With DFT-LDA, we obtain for anatase TiO₂ with 3 Sc_Ti + 1 Sc_i per 12 f.u. (stress-free P1 structure, lowest-energy arrangement identified, parent anatase axes, a ≤ b) (remark: not checked against measurements; includes local shifts around the defects) an average polar displacement of Ti along a of 0.017 Å, an avg. Ti polar shift ∥ b of 0.003 Å and a mean Ti polar displacement along the c axis of 0.005 Å.
With HSE06 + Boltzmann transport with a constant mean free path, we obtain for β′-TaRu (r²SCAN geometry) (remark: the same calculation in r2SCAN missed its lab check; the lattice has imaginary phonons at 295 K in one or more functionals; the mean Hall coefficient's sign depends on the scattering that is assumed) a Hall carrier density at 295 K from the absolute value of the average Hall coefficient of 9.10 ×10²² cm⁻³ and a Hall mobility per nm of mean free path at 295 K of 1.06 cm²/(V s).
With HSE06 hybrid DFT, we obtain for a copper substitutional on hafnium (CuHf) in ordered Hf₀.₅Zr₀.₅O₂ [P1̄] (chemically ordered alloy) (remark: less sure for a partly filled d or f shell; the host's gap may be too narrow; this method missed its lab check) a (+1/−1) thermodynamic transition level above the valence band edge of 1.35 eV, a (+1/−1) thermodynamic transition level below the conduction band edge of 4.10 eV, a (−1/−2) thermodynamic transition level above the valence band edge of 1.41 eV, a (−1/−2) thermodynamic transition level below the conduction band edge of 4.04 eV, a (−2/−3) thermodynamic transition level above the valence band edge of 4.25 eV and a (−2/−3) thermodynamic transition level below the conduction band edge of 1.20 eV.
With PBEsol (partly with r²SCAN force constants) + T-matrix and Boltzmann transport, we obtain for interstitial oxygen (Oᵢ) in zinc-blende aluminium phosphide [F4̄3m] (charge state -2, free-carrier scattering neglected, defect concentration 1 × 10²⁰ cm⁻³) (remark: the same calculation in r2SCAN missed its lab check on dopants that give free carriers; the defect's scattering is probably a little low) a lattice thermal conductivity (T = 300 K, boundary mean free path Λb = 20 nm) of 8.24 W m-1 K-1, a lattice thermal conductivity (T = 300 K, boundary mean free path Λb = 100 nm) of 15.5 W m-1 K-1 and a lattice thermal conductivity (T = 300 K, boundary mean free path Λb = 1000 nm) of 27.8 W m-1 K-1.
With r²SCAN-D4/SMD//B3LYP-D4, we obtain for the aqueous cleavage of the Hf-O bond of Hf(OH)3-OZr(OH)3 (a cluster model of doped or mixed HfO2) by OH⁻ (reactants plus 3 explicit H2O, etchant conc. 1 M, hydrolysis route) (remark: this method missed its lab check; the metal has fewer neighbors than in many solids, so may react far more easily than its film; the metal may hold too few waters; ωB97M-V's barriers on metals are below measured ones; forms with a further bridge, which can be much lower, were left out) an effective activation Gibbs energy at 25 °C (maximum rise above the lowest preceding minimum, reactants included) of 45.0 kJ mol⁻¹ and a log10 of the reaction rate per bond in 1/s from the Eyring equation at 25 °C with 1 M etchant of 4.9.
Calculations on interstitial O at the (112)[1-10] symmetric tilt grain boundary in θ-CuAl2 (one solute atom per 0.83 nm²) with DFT (PBEsol) (remark: not checked against measurements; the fracture surfaces are metastable) yield a Rice-Wang ΔW_sep per solute, most favorable free-surface site on either side of the fracture (< 0 embrittling) of -0.27 eV.
Calculations on a zinc substitutional on titanium (ZnTi) in rock-salt titanium monocarbide [Fm3̄m] with RPBE (remark: not checked against measurements) yield a relaxation volume of 2.3 Å3, a dE_f/dε for biaxial strain in the (001) plane, tension positive of -51 meV/% and a ∂E_form/∂ε for [100] uniaxial loading with free lateral relaxation, tensile strain positive of -21 meV/%.
With r2SCAN meta-GGA, we obtain for an O atom (bonded to 4 Zn at 1.98 to 2.10 Å) in indium zinc oxide (amorphous, 1 In per 3 Zn) (undefected host, quenched structure no. 2) (remark: such values missed their lab check; a learned potential made the glass) a ¹⁷O quadrupole coupling constant (C_Q) of 5.19 MHz and an electric field gradient asymmetry parameter of 0.07.